Simulation summary

With r2SCAN meta-GGA, we obtain for diffusion of the pair of substitutional In and a vacancy on Al sites along the Σ3 (112)[1-10] symmetric tilt grain boundary in L12 Al3Sc (remark: not checked against measurements) an energy of the defect at the boundary minus that of the same defect in bulk Al₃Sc of -0.53 eV.